| crystal | space group | case | theory | remark | result | observed |
|---|---|---|---|---|---|---|
| La2YO3 | P-3m1 | - | DFT (r2SCAN) | - | volume 15.9 Å³ per atom | - |
| La$_3$Ir$_7$Pd$_2$ | C2/m | silver atom occupying an iridium lattice site (Ag$_{\mathrm{Ir}}$) (6-fold site), 1/21 substitution | hybrid DFT (HSE06) | - | density of states within about 0.4 eV of the Fermi level 0.509 states/eV per atom | - |
| Cd2ZnTe3 | C2 | - | bond-order (force field) | without LO-TO splitting | highest zone-center phonon frequency 229 cm⁻¹ | - |
| Ag3PSe4 | Pmn21 | Fe substituting for P, 1 in 4 | HLE17 | - | net spin moment of the cell 3.004 μB; largest spin moment on one atom 3.136 μB | - |
| YIrZn | Cmcm | - | PET-OMAD-S (machine-learned potential) | - | lowest optical phonon at the zone centre (negative if imaginary) 84.81 cm⁻¹ | - |
| Mo$_5$Al$_3$(001) surface | I4/mcm | 8.8 Å slab | hybrid DFT (HSE06) | - | work function 4.35 eV | - |
| wurtzite MgS(11$\bar{2}$0) surface | P6$_3$mc | 6.0 Å slab | hybrid DFT (HSE06) | - | ionization potential 6.86 eV | - |
| V3Te2 | I4/mmm | sheet, 1 layer | r2SCAN+D3(BJ) | - | formation energy -0.15 eV per atom | - |
| LaRh6In5 | Cmmm | - | hybrid DFT (HSE06) | - | computed band gap 0.00 eV | - |
| CaY2Au3 | P4/mmm | Pt substituting for Au (14-fold site), 1 in 12 | optB88-vdW | - | density of states within about 0.4 eV of the Fermi level 0.615 states/eV per atom | - |
| anti-bixbyite Mg$_3$N$_2$ | - | - | vdW-DF3-opt1 | doubtful: it includes the strain energy of another functional's geometry | formation energy -0.97 eV per atom | formation enthalpy -461 kJ/mol (cubic) |
| Nb$_{12}$Al$_{13}$Co | Cm | near configuration | MACE-MPA-0 (machine-learned potential) | - | interaction energy of the pair (negative for attraction) 0.383 eV | - |